Computed values

* InGaZnO4 quenched into the amorphous state at 3 K ps⁻¹, O atom (neighbours Ga at 1.83 Å (which has 4 O), Zn at 2.01 Å (4 O), Zn at 2.05 Å (5 O), Zn at 2.30 Å (5 O)), undefected host, quenched structure no. 8: r2SCAN ΔSCF (remark: not checked against measurements; a learned potential made the glass) core-level O 1s binding-energy shift (relative to its element's mean in the defect-free film) -0.25 eV